{"compound": "TiMo", "space_group": "R3̄m", "method": "DFT-PBE", "remark": "doubtful: it includes the strain energy of another functional's geometry", "formation enthalpy [eV/atom]": 0.2}
{"compound": "TaTiCSi", "space_group": "R3m", "method": "DFT-PBEsol", "remark": "doubtful: it includes the strain energy of another functional's geometry", "formation enthalpy [eV/atom]": -0.6}
{"compound": "IrVO₃", "space_group": "R3c", "method": "SCAN", "remark": "not the ground state; doubtful: it includes the strain energy of another functional's geometry", "formation enthalpy [eV/atom]": -1.6}
{"compound": "bismuth antimonide", "space_group": "P4/mmm", "system": "started as Pm", "method": "PET-OMat-S (machine-learned potential)", "formation enthalpy [eV/atom]": 0.1}
{"compound": "HgLu₂O₄", "space_group": "I4/mmm", "method": "revPBE+D3(BJ)", "remark": "doubtful: it includes the strain energy of another functional's geometry", "formation enthalpy [eV/atom]": -1.7}
{"compound": "AlBNSb", "space_group": "Pmm2", "method": "vdW-DF-C09", "formation enthalpy [eV/atom]": 0.0}
{"compound": "rock-salt VH", "space_group": "Fm-3m", "method": "DFT-PBE", "formation enthalpy [eV/atom]": -0.2}
{"compound": "CsRbGe2Br6", "space_group": "P4/mmm", "method": "DFT-PBE", "formation enthalpy [eV/atom]": -1.2}
{"compound": "Nb₂S₃Te", "space_group": "Imm2", "method": "optB88-vdW", "remark": "doubtful: it includes the strain energy of another functional's geometry", "formation enthalpy [eV/atom]": -1.0}
{"compound": "KSrFe₄As₄", "space_group": "C2/m", "method": "DFT-PBE", "remark": "doubtful: it includes the strain energy of another functional's geometry", "formation enthalpy [eV/atom]": -0.4}
{"compound": "Pb2ZrSnSe6", "space_group": "Cm", "method": "DFT-r2SCAN", "formation enthalpy [eV/atom]": -0.7}
{"compound": "NaBiSeTe", "space_group": "P3m1", "method": "PET-OMAD-S+D3(BJ) (machine-learned potential)", "formation enthalpy [eV/atom]": -0.3}